DFT results

InAu₄Ba₂Si₃ [#115] by PET-OMat-S (machine-learned potential) => lowest zone-center optical phonon frequency (negative if imaginary) 37.60 cm^-1
PbRbIBr₂ [#36] by PET-OMat-S (machine-learned potential) => lowest zone-center optical phonon frequency (negative if imaginary) 20.18 cm^-1
Al₂Mo₅C₂N [#166] by PET-OMat-S (machine-learned potential) => lowest zone-center optical phonon frequency (negative if imaginary) 57.95 cm^-1
BiInCdTe [#160] by DFT-LDA => lowest zone-center optical phonon frequency (negative if imaginary) 24.61 cm^-1
FeSc₂Mg [#123], +2% biaxial strain parallel to (001) by DFT (PBEsol) => lowest zone-center optical phonon frequency (negative if imaginary) 122.7 cm^-1
Na₃LaS₃ [#148] by DFT (PBEsol) => lowest zone-center optical phonon frequency (negative if imaginary) 83.42 cm^-1, strong-absorption onset (α = 10 μm⁻¹) 3.484 eV, reflectance (589 nm) 16.97 %, refractive index at a wavelength of 589 nm 2.401, optical constant k at λ = 589 nm 0.000, refractive index at a wavelength of 193 nm 1.912
cubic Laves phase Pt₂Pu by DFT (PBEsol) => lowest zone-center optical phonon frequency (negative if imaginary) 53.39 cm^-1
C28H20F4N6 [P21/m], at 3 GPa by PET-OMAD-S+D3(BJ) (machine-learned potential) => lowest zone-center optical phonon frequency (negative if imaginary) -65.50 cm^-1